First-principles data

compound & space group & method & result \\
\hline
Ni$_2$Sb$_2$S$_3$Se$_3$ & #146 & rev-vdW-DF2 & formation energy -0.23 eV/atom \\
GeHf$_2$N$_4$ & #11 & optB88-vdW & effective mass of electrons 0.45 m0 \\